Task: estimate the rev-vdW-DF2//r2SCAN+rVV10 result for the etch step (*O)2Si(OH)2 + HF(g) + HF(g) → (*O)SiF(OH)2 + *OH + HF(g) (HF breaking the Si-O back bond, with a second HF as the proton's relay) on α-quartz SiO2(0001) with 9.7 OH per nm², all in geminal Si(OH)2 pairs (surface unit cell of 1.44 nm²) (remark: not checked against measurements).
Answer: co-adsorption energy of both molecules before reaction (negative if bound) -1.10 eV, reaction energy (from the separated reactants to the separated products) 0.51 eV, reaction energy (from the separated reactants to the separated products, at the best site found) -0.15 eV and reaction energy (from the separated reactants to the adsorbed products, before desorption) 0.12 eV

Task: estimate the r2SCAN result for the O_N-H_i complex in sinoite (N2OSi2) (charge state 0).
Answer: Bader charge of N (one atom 3.2 Å from the defect's centre) -2.30 e, Bader charge of Si (one atom 3.4 Å from the defect's centre) 3.16 e, Bader charge of N (one atom 3.4 Å from the defect's centre) -2.30 e, Bader charge of O (one atom 3.5 Å from the defect's centre) -1.63 e, Bader charge of N (one atom 3.7 Å from the defect's centre) -2.30 e and Bader charge of N (one atom 3.8 Å from the defect's centre) -2.31 e

Task: estimate the rev-vdW-DF2 result for Ru(acac)2(CO)2 adsorbed on Ru/Si-terminated CsCl-type RuSi(110) (acac: acetylacetonate) (remark: this method missed its lab check on binding energies).
Answer: harmonic free energy of adsorption at 10 Pa (200 °C) 0.66 eV, harmonic free energy of adsorption at 10 Pa (300 °C) 1.00 eV and harmonic free energy of adsorption at 10 Pa (400 °C) 1.34 eV

Task: estimate the LDA result for the NbOI2-type NbOCl2 monolayer (+1% biaxial strain, nonpolar reference structure in the polar cell) (remark: not checked against measurements).
Answer: energy relative to the polar form 23.98 meV per 8-atom cell

Q: What does HSE06 on r2SCAN geometries give for an O atom (bonded to 3 In; 2.94 Å from the defect) at an O vacancy holding one H (charge +1; as H on metal; the missing O was bonded to 1 In and 3 Zn; nearest metals Zn at 2.0 Å, Zn at 2.1 Å, Zn at 2.4 Å, In at 2.5 Å and In at 3.0 Å) in amorphous multicomponent oxide with In, Ga and Zn cations in a mole ratio of 3:1:1 (remark: such values missed their lab check; a learned potential made the glass)?
A: The quadrupole coupling C_Q of ¹⁷O is 5.30 MHz.

Q: What does detailed balance with unit sticking on optB88-vdW//rev-vdW-DF2 give for Ni(iPr-dad)2 adsorbed on Si-terminated NiSi2(111) (iPr-dad: 1,4-diisopropyl-1,4-diazabutadiene) (remark: the same calculation in rev-vdW-DF2 missed its lab check on binding energies)?
A: The log10 of the desorption rate constant in s⁻¹ (200 °C) is 3.6, the log10 of the desorption rate constant in s⁻¹ (300 °C) is 6.2 and the log10 of the desorption rate constant in s⁻¹ (400 °C) is 8.0.

Task: estimate the HSE06 on r2SCAN geometries result for an O atom (bonded to 2 In and 1 Zn; 3.05 Å from the defect) at an O vacancy (charge 0; the missing O was bonded to 2 In and 1 Ga; nearest metals Ga at 1.5 Å, In at 1.8 Å, In at 2.4 Å, Zn at 3.2 Å and Zn at 3.2 Å) in amorphous InGaZnO4 (cooled at 3 K/ps) (remark: such values missed their lab check; a learned potential made the glass).
Answer: quadrupole coupling C_Q of ¹⁷O 5.99 MHz

Task: estimate the vdW-DF2 result for HNEt2 adsorbed on bare Ru(0001) (coverage 0.99 per nm², intact).
Answer: shortest bond from adsorbate N to surface Ru 2.39 Å

Task: estimate the r2SCAN+rVV10 result for the band of the twist of CH2 bonded to two C (mixed with the twist of CH2 bonded to C and Si; one mode per cell) at the reacting site after the step Si-H* + Si(nPr)Cl3 → Si-Si(nPr)Cl2* + HCl on H/Si(100)-(2×1) at 1 ML coverage (one H on each dimerized Si) (1.2 nm² supercell) (remark: not checked against measurements; this method's intensities are noisy on Si and Ge, and weak ones by twofold or more; the product may have lower forms).
Answer: infrared intensity (per cell, field normal to the surface) 0.7 km/mol

Task: estimate the HSE06 on r2SCAN+rVV10 geometries result for a N vacancy at the 180° domain wall on (21-30) in wurtzite AlN (IDB* domain wall, kink-to-kink distance 2½ cells, step carried by the kinks already present, charge state q = +3, planar defect density of 1 per 123 Å² of wall) (remark: not checked against measurements; uncorrected for its images' field, which can attract the wall).
Answer: binding energy to the wall (positive if they attract) 0.501 eV and size of its energy difference between the two domains 0.000 eV

Task: estimate the B3LYP-D4/C-PCM with no outer waters result for [Co(C3H4N2)(H2O)5]2+ (solvent: water) (octahedral, quartet, ligand bound by 1 ring N, protonated at ring N; ligand, in any protonation state: imidazole).
Answer: O-H bond length of the most positive H 0.971 Å, zero-point energy 514.0 kJ/mol and coordination number of Co 6

Q: What does optB88-vdW//rev-vdW-DF2 give for CH3C(CH)CH3 adsorbed on W(110) (remark: the same calculation in rev-vdW-DF2 missed its lab check)?
A: The formation energy (against CH4(g) and H2(g)) is 1.92 eV.

Task: estimate the PBE0-D3(BJ)//ωB97X-D3(BJ) result for the gas-phase dissociative ionization e⁻ + TaH → Ta + H⁺ + 2 e⁻ (remark: not checked against measurements; a ground state's spin is unsure; an atom's spin-orbit lowering may be too small).
Answer: thermochemical threshold energy at 0 K 15.96 eV

Task: estimate the RPBE//rev-vdW-DF2 result for the reaction MoF6* + Si* → MoF5* + SiF* on Mo(110) (remark: an adsorbed state has a lower form, perhaps behind a barrier; only an estimate, as no saddle converged; further bonds break past the saddle).
Answer: activation barrier from the separately adsorbed reactants 0.43 eV

Task: estimate the PBE0-D3(BJ)/SMD//B3LYP-D4 result for the aqueous cleavage of the Si-N bond of Si(NH2)2-NH in the ring Si(NH2)2NH(SiH2NH)2 (a cluster model of silicon nitride) by OH⁻ (3 further explicit waters, etchant at 1 mol/L, associative path) (remark: this method missed its lab check).
Answer: Gibbs energy of the fourth transition state relative to the separated reactants (Si-N breaks and 2 H transfers, 25 °C) 63.5 kJ/mol and Gibbs energy of the product complex relative to the separated reactants (25 °C) -28.2 kJ/mol

Q: What does r2SCAN+rVV10//rev-vdW-DF2 give for the loss of one H atom from adsorbed CH3CH2OH to the Rh(111) surface, leaving CH3CH2O* and H* (remark: the same calculation in rev-vdW-DF2 missed its lab check; the slab's lower magnetic state isn't used)?
A: The activation barrier from the adsorbed reactant is 0.84 eV and the energy of the transition state relative to the gas-phase reactant is -0.10 eV.

Q: What does ωB97M-V/SMD//B3LYP-D4 give for the Si(GeH3)2F-GeH3 + H2O2 reaction in water (Si–Ge bond oxidation, cluster model of SiGe) (multistep oxidation in 1 M etchant with 3 extra explicit solvent waters) (remark: this method missed its lab check; in ωB97M-V/SMD it lies below a neighboring minimum, so is no barrier from that side)?
A: The Gibbs energy of the first transition state relative to the separated reactants (Si-O forms and H transfer, 25 °C) is 46.8 kJ/mol.

Task: estimate the r2SCAN ΔSCF on r2SCAN+rVV10 geometries result for an O atom (bonded to C and Si, and to Hf of the surface; one of 2 alike) of intact adsorbed Si(OEt)4 on amorphous HfO2 surface at a coverage of 6.7 OH per nm² (θ = 0.84 nm⁻²) (remark: not checked against measurements; one small patch, and a learned potential made the glass; a bond of the surface opens).
Answer: core-level O 1s binding-energy shift (relative to O bonded to C and Si in gaseous Si(OEt)4) -0.29 eV, initial-state part of the O 1s shift (relative to O bonded to C and Si in gaseous Si(OEt)4) 1.12 eV and final-state (screening) part of the O 1s shift (relative to O bonded to C and Si in gaseous Si(OEt)4) -1.41 eV

Q: What does ωB97M-V without VV10//ωB97X-D3(BJ) give for gaseous c-C5H10 (name: cyclopentane)?
A: The dipole moment is 0.02 D and the mean static electronic polarizability is 8.95 Å³.

Task: estimate the CCSD(T)//ωB97X-D3(BJ) result for the gas-phase dissociative ionization e⁻ + Al(vinyl)3 → Al(vinyl)2 + C2H3⁺ + 2 e⁻ (remark: not checked against measurements).
Answer: thermochemical threshold energy at 0 K 12.59 eV

Task: estimate the rev-vdW-DF2 result for CH3C(CH)NCCHN adsorbed on Co/Si-terminated CoSi(100) (remark: this method missed its lab check).
Answer: formation energy (against CH4(g), NH3(g) and H2(g)) 6.38 eV

Task: estimate the r2SCAN+rVV10 result for a shorted capacitor of wurtzite Al0.67Sc0.33N (0001) between Ta-ended TaC(111) electrodes (8 cation planes thick, ordered alloy with zigzag chains of the rarer cation, rock-salt TaC strained to fit the film, abrupt single-domain model, at the interface that the polarization points away from) (remark: not checked against measurements).
Answer: areal density of contacts from the film's Al to the electrode's Ta 21.7 per nm², shortest length of contacts from the film's Al to the electrode's Ta 3.19 Å and mean length of contacts from the film's Al to the electrode's Ta 3.20 Å

Task: estimate the LC-ωPBE-D3(BJ)/SMD//B3LYP-D4 result for the aqueous cleavage of the Ti-N bond of Ti(OOH)(OH)2-NHTi(OH)3 (a cluster model of titanium nitride in peroxide) by F⁻ (1 M etchant, 3 more waters treated explicitly, bond from the metal to the incoming group forms first) (remark: this method missed its lab check; includes the metal's uptake of water; the metal may hold too few waters; forms with a further bridge, which can be much lower, were left out).
Answer: Gibbs energy of the reactant complex relative to the separated reactants (25 °C) 16.7 kJ/mol, Gibbs energy of the first transition state relative to the separated reactants (Ti-F forms, 25 °C) 36.4 kJ/mol, Gibbs energy of the intermediate relative to the separated reactants (with the bond whole and a new group other than water on the metal, 25 °C) -20.2 kJ/mol, Gibbs energy of the second transition state relative to the separated reactants (Ti-N breaks, 25 °C) 14.1 kJ/mol and Gibbs energy of the product complex relative to the separated reactants (25 °C) -48.0 kJ/mol

Q: What does transition-state theory on rev-vdW-DF2//r2SCAN+rVV10 give for MoO2Cl2 adsorbed on a full inhibitor layer of aniline (bound by aniline + OH* → C6H6N* + H2O; 2.7 per nm²) on a-TiO2 with a surface OH coverage of 4.1 per nm² (1.46 nm² surface unit cell) (remark: not checked against measurements; one patch of a glass that a learned potential made; with estimated vibrations)?
A: The Arrhenius activation energy of molecular desorption (400 °C) is 1.17 eV, the log10 of the rate constant of molecular desorption in s⁻¹ (250 °C) is 6.2, the log10 of the rate constant of molecular desorption in s⁻¹ (400 °C) is 8.7 and the log10 of the rate constant of molecular desorption in s⁻¹ (550 °C) is 10.3.